Calculated properties

formula & system & functional & remark & result \\
\hline
β-Si$_3$N$_4$(0001) with respective NH$_2$ and NH surface densities of 6.0 and 6.0 nm⁻² & reaction N-SiH(NMe2)2* + NH3 + NH3 → N-SiH(NH2)(NMe2)* + HNMe2 + NH3 (co-reactant's ligand exchange; following N-H* + SiH(NMe2)3 → N-SiH(NMe2)2* + HNMe2; the grafted Si is bonded to one NH of the surface), cell area 1.50 nm² & HSE06-D3(BJ)//r2SCAN+rVV10 & - & post-reaction slab LUMO (vs. vacuum, any volatile product removed) -0.94 eV \\
SiO$_2$ (amorphous, free surface OH: 1.4 nm⁻²) & etch step (*O)SiF3 + HF(g) + HF(g) → *OH + HF(g) + SiF4(g) (HF breaking the last Si-O back bond, with a second HF as the proton's relay; once the site has reacted with 2 HF), initial coordination shell of the reacting Si: 3 F at 1.56, 1.57 and 1.58 Å plus 1 O at 1.59 Å, scissile bond 1.59 Å, supercell area 1.45 nm² & HSE06-D3(BJ)//r2SCAN+rVV10 & one patch of a glass that a learned potential made; one site of one small amorphous model; the surface is metastable, as it has a lower form & E$_{LUMO}$ of the reacted slab (E$_{vac}$ = 0, any gas product removed) -1.74 eV \\
InP(001)-(2×4) with mixed dimers and no other adsorbates & reaction AsH2C(CH3)3(g) + Cl* → AsHC(CH3)3* + HCl(g) (exchange with a surface group; the molecule's H atom bonds to the surface group's Cl atom, and the rest of the molecule stays on the surface) at a surface In atom, an adjacent phosphorus terminated by hydrogen, lateral cell area 2.77 nm² & r2SCAN+rVV10 & its k-points omit Γ, so the gap may be too wide & post-reaction slab LUMO (vs. vacuum, any volatile product removed) -2.98 eV \\
hydroxylated α-Al$_2$O$_3$(0001) with 15.3 bridging OH per nm² & reaction O-H* + O-Al(OiPr)2* → (O)2Al(OiPr)* + iPrOH (later ligand exchange; following O-H* + Al(OiPr)3 → O-Al(OiPr)2* + iPrOH; the grafted Al is bonded to one O and two OH of the surface), cell area 1.37 nm² & HSE06-D3(BJ)//r2SCAN+rVV10 & - & post-reaction slab LUMO (vs. vacuum, any volatile product removed) -0.92 eV \\
NH$_2$/H-terminated AlN(10-10) (one NH$_2$ per surface Al, one H per surface N) & reaction N-AlMeCl* + H → N-AlCl* + CH4 (ligand's removal by a hydrogen atom; following N-H* + AlMe2Cl → N-AlMeCl* + CH4; the grafted Al is bonded to one N and one NH2 of the surface), cell area 0.93 nm² & HSE06-D3(BJ)//r2SCAN+rVV10 & - & post-reaction slab LUMO (vs. vacuum, any volatile product removed) -2.04 eV \\